Simulation summary

A Si atom (in C3H9Si; bonded to 3 C, and to O of the surface) of the adsorbed product of the step O-H* + SiMe3(NMe2) → O-SiMe3* + HNMe2 on hydroxylated α-Al2O3(1-102), with 4.1 terminal OH and 4.1 bridging OH per nm² (coverage 0.82 per nm²) was studied in HSE06 ΔSCF on r²SCAN+rVV10 geometries (remark: not checked against measurements; the product may have lower forms), where its Si 2p3/2 binding energy shift with respect to Si bound to one N and 3 C in gaseous (dimethylamino)trimethylsilane equals -0.73 eV. A Si atom (in C6H17N3Si; bonded to 3 N, and to 2 W of the surface) of reacted SiH(NMe2)3 (split into C6H18N3Si (on W) and H (on W)) on pristine tungsten (110) substrate (coverage 0.88 × 10¹⁴ cm⁻²) was studied in r²SCAN ΔSCF on r²SCAN+rVV10 geometries (remark: not checked against measurements; other products may be lower), where its core-level Si 2p3/2 binding-energy shift (relative to Si bonded to H and 3 N in gaseous SiH(NMe2)3, after adding the adsorbate-free surface's work function) equals -0.05 eV, its initial-state part of the Si 2p3/2 shift (relative to Si bonded to H and 3 N in gaseous SiH(NMe2)3, after adding the adsorbate-free surface's work function) equals 2.58 eV and its final-state (screening) part of the Si 2p3/2 shift (relative to Si bonded to H and 3 N in gaseous SiH(NMe2)3, after adding the adsorbate-free surface's work function) equals -2.63 eV. A Si atom (in H9NSi3; bonded to 3 H and N) of reacted trisilylamine (rearranged) on bare TiN(100) (coverage 0.86 per nm²) was studied in r²SCAN ΔSCF on r²SCAN+rVV10 geometries (remark: not checked against measurements; other products may be lower), where its Si 2p3/2 binding energy plus the adsorbate-free surface's work function, minus the 2p3/2 binding energy of Si bonded to 3 H and N in gaseous SiH₃(NSi₂H₆) equals -2.53 eV, its initial-state part of the Si 2p3/2 shift (relative to Si bonded to 3 H and N in gaseous SiH3(NSi2H6), after adding the adsorbate-free surface's work function) equals -0.51 eV and its final-state (screening) part of the Si 2p3/2 shift (relative to Si bonded to 3 H and N in gaseous SiH3(NSi2H6), after adding the adsorbate-free surface's work function) equals -2.02 eV. Within PBEsol ΔSCF on r²SCAN+rVV10 geometries, a Si atom (in C2H7OSi; bonded to O and 2 C, and to O of the surface) of the adsorbed product of the step O-SiMe2(NMe2)* + H2O → O-SiMe2(OH)* + HNMe2 (earlier: SiMe2(NMe2)2 binds at O-H and loses NMe2 as HNMe2) on α-cristobalite SiO₂(101) surface with 4.9 single silanol groups per nm² (coverage 0.61 × 10¹⁴ cm⁻²) (remark: not checked against measurements; the product may have lower forms) is found to have a Si 2p3/2 binding energy shift with respect to Si bound to 2 N and 2 C in gas-phase bis(dimethylamino)dimethylsilane of 1.23 eV. A Si atom (bonded to F and 3 C) of intact adsorbed SiMe3F on pristine ruthenium (0001) substrate (coverage 0.99 × 10¹⁴ cm⁻²) was studied in RPBE ΔSCF on r²SCAN+rVV10 geometries (remark: not checked against measurements; at best metastable, as a reacted form is lower; the hole is probably overscreened in this small cell), where its core-level Si 2p3/2 binding-energy shift (relative to Si bonded to F and 3 C in gaseous SiMe3F, after adding the adsorbate-free surface's work function) equals -0.60 eV. Within RPBE ΔSCF on r²SCAN+rVV10 geometries, a Si atom (in Cl2Si; bonded to 2 Cl, and to 2 Co of the surface) of reacted SiCl4 (split into Cl2Si (on Co) and 2 × Cl (on Co)) on pristine cobalt (0001) substrate (coverage 1.19 × 10¹⁴ cm⁻²) (remark: not checked against measurements; other products may be lower) is found to have a ΔBE(Si 2p3/2) vs. Si bonded to 4 Cl in gas-phase SiCl₄, after adding the work function Φ of the adsorbate-free surface of -4.66 eV. Within PBEsol ΔSCF on r²SCAN+rVV10 geometries, a Si atom (in H2ISi; bonded to 2 H and I, and to 3 Cu of the surface) of reacted SiH2I2 (split into H2ISi (on Cu) and I (on Cu)) on pristine copper (111) substrate (coverage 1.14 × 10¹⁴ cm⁻²) (remark: not checked against measurements; other products may be lower) is found to have a vacuum-referenced Si 2p3/2 binding-energy shift (work function of the adsorbate-free surface added) vs. gas-phase SiH₂I₂ (Si bonded to 2 H and 2 I) of -3.06 eV. Within r²SCAN ΔSCF on r²SCAN+rVV10 geometries, a Si atom (bonded to 3 H and N, and to O of the surface) of intact adsorbed SiH3(NiPr2) on hydroxylated (1̄11) surface of monoclinic HfO₂ with 2.3 terminal and 2.3 bridging OH groups per nm² (coverage 0.76 × 10¹⁴ cm⁻²) (remark: not checked against measurements) is found to have a Si 2p3/2 core-level shift with respect to gaseous SiH₃(NiPr₂) (its Si bound to 3 H and N) of -0.52 eV, an initial-state part of the Si 2p3/2 shift (relative to Si bonded to 3 H and N in gaseous SiH3(NiPr2)) of 1.00 eV and a final-state (screening) part of the Si 2p3/2 shift (relative to Si bonded to 3 H and N in gaseous SiH3(NiPr2)) of -1.52 eV. Within r²SCAN ΔSCF on r²SCAN+rVV10 geometries, a Si atom (in C6H15O3Si; bonded to 3 O, and to N of the surface) of the adsorbed product of the step N-H* + Si(OEt)4 → N-Si(OEt)3* + EtOH on β-Si3N4(0001) with 6.0 NH2 and 6.0 NH per nm² (coverage 0.67 per nm²) (remark: not checked against measurements; the product may have lower forms) is found to have a core-level Si 2p3/2 binding-energy shift (relative to Si bonded to 4 O in gaseous Si(OEt)4) of -1.43 eV, an initial-state part of the Si 2p3/2 shift (relative to Si bonded to 4 O in gaseous Si(OEt)4) of -0.40 eV and a final-state (screening) part of the Si 2p3/2 shift (relative to Si bonded to 4 O in gaseous Si(OEt)4) of -1.03 eV. A Si atom (bonded to 3 C and Cl) of intact adsorbed SiMe3Cl on pristine MgO(100) (coverage 0.71 × 10¹⁴ cm⁻²) was studied in HSE06 ΔSCF on r²SCAN+rVV10 geometries (remark: not checked against measurements; at best metastable, as a reacted form is lower), where its Si 2p3/2 core-level shift with respect to Si bound to 3 C and Cl in gaseous trimethylchlorosilane equals -0.45 eV. A Si atom (bonded to H, and to 3 Mo of the surface) of intact adsorbed Si2H6 on bare Mo(110) (coverage 0.89 per nm²) was studied in RPBE ΔSCF on r²SCAN+rVV10 geometries (remark: not checked against measurements; partly dissociated, with a bond stretched by over 18%; at best metastable, as a reacted form is lower), where its binding-energy shift ΔE_B of the Si 2p3/2 level from that of Si bound to 3 H and one Si in gaseous Si₂H₆ after addition of the adsorbate-free surface's work function φ equals -2.21 eV. A Si atom (in H7NSi3; bonded to 2 H and N, and to Ni of the surface) of reacted trisilylamine (split into H7NSi3 (on Al and Ni) and 2 × H (on Ni)) on pristine NiAl(110) (coverage 1.08 × 10¹⁴ cm⁻²) was studied in PBEsol ΔSCF on r²SCAN+rVV10 geometries (remark: not checked against measurements; other products may be lower), where its Si 2p3/2 binding energy plus the adsorbate-free surface's work function, minus the 2p3/2 binding energy of Si bonded to 3 H and N in gaseous SiH₃(NSi₂H₆) equals -2.00 eV. Within PBEsol ΔSCF on r²SCAN+rVV10 geometries, a Si atom (bonded to 3 Cl and Si; one of 2 alike) of intact adsorbed Si2Cl6 on Ir(111), with a quarter layer of O in fcc hollows (2×2) (coverage 0.98 per nm²) (remark: not checked against measurements; at best metastable, as a reacted form is lower) is found to have a binding-energy shift ΔE_B of the Si 2p3/2 level from that of Si bound to 3 Cl and one Si in gaseous Si₂Cl₆ after addition of the adsorbate-free surface's work function φ of -0.96 eV. Within r²SCAN ΔSCF on r²SCAN+rVV10 geometries, a Si atom (in C3H9Si; bonded to 3 C, and to Si of the surface) of reacted SiMe3F (split into C3H9Si (on Si) and F (on Si)) on adsorbate-free Si(100) with buckled Si-Si dimers in a p(2×2) arrangement (coverage 0.85 × 10¹⁴ cm⁻²) (remark: not checked against measurements; other products may be lower) is found to have a core-level Si 2p3/2 binding-energy shift (relative to Si bonded to F and 3 C in gaseous SiMe3F) of -2.23 eV, an initial-state part of the Si 2p3/2 shift (relative to Si bonded to F and 3 C in gaseous SiMe3F) of 0.16 eV and a final-state (screening) part of the Si 2p3/2 shift (relative to Si bonded to F and 3 C in gaseous SiMe3F) of -2.39 eV. A Si atom (bonded to 2 C and 2 Cl) of intact adsorbed SiMe2Cl2 on pristine RuAl(110) (coverage 1.00 × 10¹⁴ cm⁻²) was studied in r²SCAN ΔSCF on r²SCAN+rVV10 geometries (remark: not checked against measurements; at best metastable, as a reacted form is lower), where its core-level Si 2p3/2 binding-energy shift (relative to Si bonded to 2 C and 2 Cl in gaseous SiMe2Cl2, after adding the adsorbate-free surface's work function) equals -0.92 eV, its initial-state part of the Si 2p3/2 shift (relative to Si bonded to 2 C and 2 Cl in gaseous SiMe2Cl2, after adding the adsorbate-free surface's work function) equals 1.33 eV and its final-state (screening) part of the Si 2p3/2 shift (relative to Si bonded to 2 C and 2 Cl in gaseous SiMe2Cl2, after adding the adsorbate-free surface's work function) equals -2.25 eV. Within PBEsol ΔSCF on r²SCAN+rVV10 geometries, a Si atom (in SiH3; bonded to 3 H, and to Co and Si of the surface) of reacted SiH3Cl (split into SiH3 (on Co and Si) and Cl (on Co and Si)) on uncovered (111) face of CoSi₂ with a terminal silicon–cobalt–silicon trilayer (coverage 0.91 × 10¹⁴ cm⁻²) (remark: not checked against measurements; other products may be lower) is found to have a Si 2p3/2 binding energy plus the adsorbate-free surface's work function, minus the 2p3/2 binding energy of Si bonded to 3 H and Cl in gaseous SiH₃Cl of -2.81 eV. A Si atom (bonded to 3 H and N, and to O of the surface) of intact adsorbed SiH3(NMe2) on clean amorphous InGaZnO₄ (coverage 0.86 × 10¹⁴ cm⁻²) was studied in HSE06 ΔSCF on r²SCAN+rVV10 geometries (remark: not checked against measurements; one small patch, and a learned potential made the glass; at best metastable, as a reacted form is lower), where its core-level Si 2p3/2 binding-energy shift (relative to Si bonded to 3 H and N in gaseous SiH3(NMe2)) equals 0.11 eV. Within PBEsol ΔSCF on r²SCAN+rVV10 geometries, a Si atom (in Cl5Si2; bonded to 3 Cl and Si) of reacted Si2Cl6 (split into Cl5H2NSi2 (with NH2 from the slab, with no bond to the surface) and Cl (on Al)) on (3NH₂ + NH₃)/AlN(0001) with one adsorbate on each top-layer Al (coverage 1.00 × 10¹⁴ cm⁻²) (remark: not checked against measurements; the slab has an unscreened polarization field; other products may be lower) is found to have a Si 2p3/2 BE shift (reference: Si attached to Si and 3 Cl in Si₂Cl₆ vapor) of -1.90 eV. A Si atom (in C3H9Si; bonded to 3 C, and to N of the surface) of the adsorbed product of the step N-H* + SiMe3(NMe2) → N-SiMe3* + HNMe2 on GaN(10-10), with one NH2 on each top Ga and one H on each top N (coverage 1.01 per nm²) was studied in HSE06 ΔSCF on r²SCAN+rVV10 geometries (remark: not checked against measurements; the product may have lower forms), where its Si 2p3/2 binding energy shift with respect to Si bound to one N and 3 C in gaseous (dimethylamino)trimethylsilane equals -1.21 eV. A Si atom (in C4H13NSi2; bonded to N and 3 C) of reacted SiMe3(NHSiMe3) (split into C4H13NSi2 (on Rh) and 2 × CH3 (on Rh)) on pristine rhodium (111) substrate (coverage 1.01 × 10¹⁴ cm⁻²) was studied in RPBE ΔSCF on r²SCAN+rVV10 geometries (remark: not checked against measurements; other products may be lower; the hole is probably overscreened in this small cell), where its core-level Si 2p3/2 binding-energy shift (relative to Si bonded to N and 3 C in gaseous SiMe3(NHSiMe3), after adding the adsorbate-free surface's work function) equals 0.06 eV. Within r²SCAN ΔSCF on r²SCAN+rVV10 geometries, a Si atom (in SiH2; bonded to 2 H, and to 2 Si and Ti of the surface) of reacted SiH2Cl2 (split into SiH2 (on Si and Ti) and 2 × Cl (on Ti)) on bare TiSi₂ (001) substrate (C54 phase) (coverage 0.64 × 10¹⁴ cm⁻²) (remark: not checked against measurements; the thin slab distorts; the surface is metastable, as it has a lower form; other products may be lower) is found to have a vacuum-referenced Si 2p3/2 binding-energy shift (work function of the adsorbate-free surface added) vs. gas-phase SiH₂Cl₂ (Si bonded to 2 H and 2 Cl) of -5.69 eV, a ΔE_B(Si 2p3/2), initial-state part (vs. Si bound to 2 H and 2 Cl in gas-phase SiH₂Cl₂, adsorbate-free surface WF added) of -2.10 eV and a final-state (screening) part of the Si 2p3/2 shift (relative to Si bonded to 2 H and 2 Cl in gaseous SiH2Cl2, after adding the adsorbate-free surface's work function) of -3.59 eV.